Ru(CH₃C(CH₂)CC(CH₂)CH₃)* → Ru* + CH₃C(CH₂)CC(CH₂)CH₃* on Ru(101̄1)
functional: RPBE//rev-vdW-DF2
remark: this method puts whole depositions too far uphill
reaction energy E_rxn, non-interacting separate adsorbates: -0.52 eV

amorphous phase of In-Ga-Zn-O with 5:1:6 cation stoichiometry, random O atom, free of defects
functional: r²SCAN with half a core hole
remark: such values missed their lab check; a learned potential made the glass
site-averaged oxygen K-edge X-ray absorption onset for the 5 atoms bound to 1 indium and 3 zinc (taken at 0.25 Mb after 1 eV broadening and calibration to the experimental peak of ZnO): 531.75 eV
mean O K-edge centroid energy for 32 sites (528–548 eV window, 1 eV broadening, calibrated against the experimental ZnO peak): 538.59 eV
lowest of 32 site-resolved oxygen K-edge absorption centroids (taken from 528 to 548 eV, spectra broadened by 1 eV and calibrated to the experimental ZnO peak): 537.99 eV
O K-edge XANES centroid energy (max. of 32 sites, range 528–548 eV, broadening 1 eV, calibrated to the expt. ZnO peak): 539.10 eV
O K-edge NEXAFS centroid variability between sites (1 SD, n = 32): 0.27 eV
site-averaged O K-edge NEXAFS centroid for the 5 atoms with a first coordination shell of 2 In and 2 Zn (528–548 eV window, 1 eV broadening, calibrated to the experimental peak position of ZnO): 538.49 eV

gaseous Sb(SiMe3)3⁻, doublet, anion of: tris(trimethylsilyl)antimony
functional: ωB97X-D3(BJ)
remark: the ion is at best metastable
Hirshfeld atomic charge of Sb: -0.26 e
least positive Hirshfeld charge on one trimethylsilyl ligand: -0.38 e
most positive Hirshfeld charge on one trimethylsilyl ligand: -0.18 e
Hirshfeld spin population ρ_spin(Sb): 0.32
lowest Hirshfeld spin population on one trimethylsilyl ligand: 0.06
highest Hirshfeld spin population on one trimethylsilyl ligand: 0.56

pristine TiN(100), C atom (in C4F6; bonded to F and 2 C; one of 2 alike) of reacted octafluorocyclobutane (split into C4F6 (on Ti) and 2 × F (on Ti)), θ = 0.86 nm⁻²
functional: RPBE ΔSCF on r²SCAN+rVV10 geometries
remark: not checked against measurements; other products may be lower; a charge-transfer final state, so the main line may lie higher
core-level C 1s binding-energy shift (relative to C bonded to 2 F and 2 C in gaseous C4F8, after adding the adsorbate-free surface's work function): -6.44 eV